* triclinic tellurium dibromide in P1, #1, scheme: MBD, parts: chains: HSE06+TS binding energy between chains from HSE06 with Tkatchenko–Scheffler dispersion 111 meV/Å